DFT results

| Formula | Case | Method | Remark | ⁶⁷Zn NMR quadrupolar coupling parameter C_Q [MHz] | Electric-field-gradient (EFG) asymmetry η |
|---|---|---|---|---|---|
| amorphous InGaZnO<sub>4</sub> | Zn atom (neighbours O at 1.96, 1.98, 2.06, 2.16 and 2.27 Å; nearest metal Ga at 2.95 Å; 2.64 Å from the defect) at interstitial H (charge +1; as a hydroxyl; nearest metals Ga at 2.3 Å, Zn at 2.6 Å, In at 2.8 Å, In at 2.9 Å and In at 3.0 Å) | LAK on r2SCAN geometries | such values missed their lab check; a learned potential made the glass; includes a lasting rearrangement of the glass | -20.2 | 0.75 |